interface of β-(Al0.75Ga0.25)2O3 with β-AlIn0.5Ga0.5O3, coherently strained to (010)-oriented β-Al0.75Ga1.25O3; a dielectric-dependent hybrid with spin–orbit coupling; conduction band lineup (β-AlIn0.5Ga0.5O3 measured from β-(Al0.75Ga0.25)2O3) -1.62 eV; calculated energy gap of β-(Al0.75Ga0.25)2O3 6.86 eV; calculated energy gap of β-AlIn0.5Ga0.5O3 5.19 eV
interface of Zn0.9375Mg0.0625S0.1875Se0.8125 with Al0.9375Ga0.0625As0.9375Sb0.0625, coherently strained to (110)-oriented GaAs; HSE06 with spin–orbit coupling (remark: this method failed a lab check: barrier for electrons); conduction band lineup (Al0.9375Ga0.0625As0.9375Sb0.0625 measured from Zn0.9375Mg0.0625S0.1875Se0.8125) 0.191 eV
interface of InAs with In0.625Al0.125Ga0.25As0.625P0.375, coherently strained to (001)-oriented InP; HSE06 with spin–orbit coupling; conduction band lineup (In0.625Al0.125Ga0.25As0.625P0.375 measured from InAs) 0.412 eV; valence band lineup (InAs measured from In0.625Al0.125Ga0.25As0.625P0.375) 0.337 eV; calculated energy gap of InAs 0.319 eV; calculated energy gap of In0.625Al0.125Ga0.25As0.625P0.375 1.07 eV
interface of SiGe (Ge fraction 0.34375) with Si, coherently strained to (001)-oriented Si0.9375Sn0.0625; HSE06 with spin–orbit coupling; conduction band lineup (Si measured from Si0.65625Ge0.34375) -0.291 eV; valence band lineup (Si0.65625Ge0.34375 measured from Si) 0.203 eV; calculated energy gap of Si0.65625Ge0.34375 1.01 eV; calculated energy gap of Si 0.918 eV